Simulation summary

BEEF-vdW run on Co3Au3Sn2 (Pm) (remark: doubtful: it includes the strain energy of another functional's geometry) finished: formation energy = 0.2 eV/atom
EAM (force field) run on NiPd5 (C2/m) finished: shear modulus (Hill average) = 51.96 GPa, Young's modulus (Hill average) = 142.9 GPa, Poisson's ratio (Hill average) = 0.375, longitudinal speed of sound in a polycrystal = 4.758 km/s, transverse speed of sound in a polycrystal = 2.128 km/s, elastic Debye temperature = 294.8 K
PBEsol run on hcp Co (P63/mmc), -2.4% strain along the [1-100] axis, no transverse cell relaxation (remark: doubtful) finished: mean Fermi velocity = 3.469 10⁵ m/s
r2SCAN run on In2S3 (Cc), uniaxial strain ∥ [010]: -4.5% finished: hole mass (harmonic mean over directions) = 1.155 m_e, energy relative to the unstrained cell = 3.991 meV/atom, uniaxial stress, positive in tension = -0.968 GPa
HSE12s run on CN (Pnnm) finished: calculated smallest direct gap = 6.418 eV, hole mass (harmonic mean over directions) = 0.589 m_e
HISS run on Nb2Mn2FeAl (Cmcm) finished: net magnetic moment = 1.1 μB/atom
r2SCAN+rVV10+SOC run on CCl3F3Ge (C2/m) finished: formation energy = -1.4 eV/atom
r2SCAN run on In6GaBi (P4/mmm), (100) biaxial strain, ε = -1.5% (remark: doubtful) finished: energy relative to the unstrained cell = 1.198 meV/atom
MACE-MPA-0 (machine-learned potential) run on D03 Mn3Ga, (111) biaxial strain, ε = +2% finished: volume = 13 Å³/atom
SevenNet-l3i5 (machine-learned potential) run on LiNbO3-type ZnGeO3, at 1.5 GPa finished: volume = 10 Å³/atom
MACE-MPA-0 (machine-learned potential) run on NbPt5Zn2 (I4/mmm), -1% biaxial strain in the (001) plane finished: energy relative to the unstrained cell = 2.461 meV/atom, mean in-plane stress, positive in tension = -2.640 GPa
LDA run on CrSi2 (Fddd), +3.38% shear, axes [010] and [100] (remark: doubtful) finished: calculated band gap = 0.0 eV; vs lab value: unstrained CrSi2 (P6222): band gap 0.3 eV (approximate value)
HSE06 run on V2Pt2S6TeSe (Cm) finished: net magnetic moment = 0.2 μB/atom
LDA run on HfVMo2N4 (P3m1) (remark: doubtful: the average over energy may be far from the value at the Fermi level itself, and can even change the other way) finished: density of states within about 0.2 eV of the Fermi level = 0.458 states/eV per atom
B3LYP run on CaV2O6 (P-31m), lattice parameters set to SrV2O6 values finished: calculated smallest direct gap = 3.468 eV
LDA run on Hf4ZrRh (P4/mmm) finished: reflectance at 589 nm = 55.93 %, refractive index at 589 nm = 3.274, extinction coefficient at 589 nm = 3.384, refractive index at 193 nm = 1.200, extinction coefficient at 193 nm = 2.288
PBEsol run on CoNi2InSb (P3m1) finished: volume = 15 Å³/atom
r2SCAN run on CuPtNi2Al2 (Amm2), uniaxial strain ∥ [001]: +1.6% finished: lattice constant a = 3.580 Å, lattice constant b = 3.720 Å, lattice constant c = 11.28 Å, density = 9.507 g/cm³, mean distance to the nearest neighbour = 2.538 Å, shortest distance from Cu to its first shell of neighbours = 2.557 Å
r2SCAN run on V4Re5 (I4/mmm) finished: density of states within about 0.2 eV of the Fermi level = 0.566 states/eV per atom
r2SCAN run on In6GaAlN8 (P3m1), (0001) biaxial strain, ε∥ = +2.4%, ε⊥ = 0 finished: mean distance to the nearest neighbour = 2.037 Å, shortest distance from N to its first shell of neighbours = 1.901 Å, longest distance from N to its first shell of neighbours = 2.219 Å
AM05 run on A15 Cr3Si finished: density of states within about 0.2 eV of the Fermi level = 0.680 states/eV per atom
HSE06+D3 run on Hf4SnS3Se7 (P3m1), uniaxial strain ∥ [1-100]: -0.8% finished: calculated smallest direct gap = 1.869 eV, energy relative to the unstrained cell = 0.654 meV/atom, uniaxial stress, positive in tension = -0.969 GPa
r2SCAN run on ordered Mg0.8Hg0.2S (R-3m) finished: hole mass (harmonic mean over directions) = 0.680 m_e
r2SCAN run on MgCdSi2As4 (I-4) finished: elastic constant C13 = 54.67 GPa, elastic constant C33 = 84.12 GPa, elastic constant C44 = 47.22 GPa, Poisson's ratio (Hill average) = 0.286, longitudinal speed of sound in a polycrystal = 5.104 km/s, transverse speed of sound in a polycrystal = 2.793 km/s